Task: estimate the r2SCAN+rVV10 result for MoCl5 on non-crystalline SiO2 with 2.1 O–SiMe3 and 2.1 OH per nm² (non-dissociative adsorption, θ = 0.69 nm⁻²) (remark: distant slab atoms move, so it may depend on the cell's size; one small patch, and a learned potential made the glass; the surface is metastable, as it has a lower form).
Answer: E_def,surf 0.34 eV, E_def(adsorbate) 0.42 eV, adsorbate-surface interaction energy E_int at the adsorbed geometry -1.64 eV, non-local van der Waals contribution to the adsorption energy -0.64 eV, change in zero-point energy upon adsorption 0.03 eV and harmonic wavenumber of the highest-frequency adsorbate mode 408 cm-1

Q: What does r2SCAN+rVV10 give for CO adsorbed on H-terminated Si(111), with one H on each top Si atom (non-dissociative adsorption, θ = 0.87 nm⁻²)?
A: The E_def,surf is 0.00 eV, the E_def(adsorbate) is 0.00 eV, the adsorbate-surface interaction energy E_int at the adsorbed geometry is -0.07 eV, the non-local van der Waals contribution to the adsorption energy is -0.06 eV, the change in zero-point energy upon adsorption is 0.01 eV and the harmonic wavenumber of the highest-frequency adsorbate mode is 2190 cm-1.